* AlLiN4W2 (P-3m1): DFT (r2SCAN) formation energy -0.92 eV/atom
* (001)-oriented O4SeSi surface (P2_1): r2SCAN+rVV10 ionization potential (IP) 7.07 eV